[Boltzmann equation in PET-MAD, on a structure that the potential relaxed and DFT didn't] CdGa2GeN4 in I-42m, temperature: 300: mean lattice thermal conductivity at 300 K by the Boltzmann equation in a learned potential = 44.69 W/(m K), lattice thermal conductivity in its best direction at 300 K by the Boltzmann equation in a learned potential = 45.70 W/(m K), lattice thermal conductivity in its worst direction at 300 K by the Boltzmann equation in a learned potential = 42.66 W/(m K), ratio of the best direction's lattice thermal conductivity to the worst's at 300 K by the Boltzmann equation in a learned potential = 1.07, mean lattice thermal conductivity with one isotope of each element at 300 K by the Boltzmann equation in a learned potential = 49.74 W/(m K), mean width of the phonons, as a share of their frequency, at 300 K by the Boltzmann equation in a learned potential = 0.35 %
[r2SCAN+DMFT at 600 K with a fixed double counting, paramagnetic, with an assumed rate for phonons] V2Mn3Fe4Si3 in P-3m1, double counting: fixed, bands: r2scan, kelvin: 600: resistivity at 600 K by DMFT = 578 μΩ cm, paramagnet's Seebeck coefficient at 600 K by DMFT = -32 μV/K
[Meep, on r2SCAN] KBaPb2Hf2TiTaS12 in Pm, gap: own, wavelength: 248, period: 100, width: 30, height: 150: wire-grid extinction ratio at 248 nm = 39.5 dB, wire-grid transmittance at 248 nm = 43 %
[r2SCAN with the coupling to phonons] Ag3GaAl5 in P3m1, spin-orbit: if heavy: Sommerfeld coefficient γ in r2SCAN, with any correction for spin-orbit coupling = 9.77 mJ/(mol K²)
[HSE06] InGaTeSe in R3m: calculated band gap = 1.21 eV
[r2SCAN] Cu4Se5S in Pmmn: magnetic moment = 0.00 μB/atom
[r2SCAN] LiTaRhIn in F-43m: volume = 15.6 Å³/atom
[r2SCAN] NaSc3S4 in R-3m: calculated band gap = 0.00 eV
[r2SCANh] In2Al3As5 in C2 (remark: without LO-TO splitting): highest zone-center phonon = 356 cm-1
[PBEsol with the coupling to phonons, with spin-orbit coupling] KBi3 in Pm-3m: Sommerfeld coefficient γ, with spin-orbit coupling = 26.25 mJ/(mol K²)
[r2SCAN+rVV10] LiMg4Cu4Ge4 in P-42m: least plasma energy over polarisations = 4.15 eV, ratio of the second-greatest to the greatest of the three principal plasma energies = 1, share of sunlight that a flat surface absorbs = 44 %
[HSE06] Li2BeGeS4 in I-42m: calculated band gap = 3.01 eV
[r2SCAN] CsAuZn in R-3m: density = 6.34 g/cm³, cohesive energy = 2.09 eV/atom, states at Fermi level = 0.34 per eV per atom
[PBEsol] Zr2Zn in I4/mmm: volume = 19.7 Å³/atom
[the Boltzmann equation for a metal (on r2SCAN's electron-phonon coupling, with PBEsol's spin-orbit correction)] Rb3Au3Zn4 in P-3m1: mean free path of electrons at 300 K in r2SCAN, with any correction for spin-orbit coupling = 10.8 nm, phonon-limited resistivity at 300 K in r2SCAN, with any correction for spin-orbit coupling = 23.24 μΩ cm, resistivity at 300 K of a square wire 8 nm wide in r2SCAN, with any correction for spin-orbit coupling = 26.3 μΩ cm, Drude lifetime of the electrons at 300 K in r2SCAN, with any correction for spin-orbit coupling = 10.8 fs, ratio of the highest to the lowest resistivity by direction = 169.75, phonon-limited resistivity at 300 K along the best direction = 15.54 μΩ cm
[r2SCAN] Hg5Al2Te8 in I-4m2: formation energy = -0.33 eV/atom